{"formula": "(110)-oriented Ti2NbIn surface", "sg": "Fm-3m, cubic", "case": "9.2 Å film", "xc": "r2SCAN+rVV10", "surface energy [J/m2]": 2.1}
{"formula": "Hf4Zr2TiN7", "sg": "R3m", "xc": "PBEsol", "K_0 [GPa]": 277}
{"formula": "(110)-oriented trivanadium tetrasulfide surface", "sg": "C2/m, monoclinic", "case": "12.2 Å film", "xc": "LDA", "remark": "not the ground state; doubtful: it includes the strain energy of another functional's geometry", "surface energy [J/m2]": 1.4}
{"formula": "Ca2SnSiO6", "sg": "C2/m, monoclinic", "xc": "PBEsol", "mean electronic dielectric constant ε_∞": 4.128, "isotropically averaged refractive index n(λ → ∞)": 2.032}